crystal, space group, functional, calculated band gap [eV]
CsCuSe, P21/m, MS-B86bl, 1.81